Simulation summary

[DFT (r2SCAN)] brookite titania, -0.8% uniaxial strain along [001]: longest O–X distance (X = first-shell neighbor) = 2.055 angstrom, mean strain normal to the load axis = 0.291 %
[DFT (LDA)] NaYIn2I6 (space group R3): calculated minimum direct band gap = 2.362 eV
[DFT (r2SCAN)] LiGeNO (space group R3m) (remark: doubtful): hole conductivity effective mass (directional harmonic mean) = 1.305 mₑ
[SevenNet-0 (machine-learned potential)] TaGa (space group P21/m) (remark: doubtful: it relaxed to a cell whose proportions differ from the given one's by over 8%): V/N = 16.3 Å³ per atom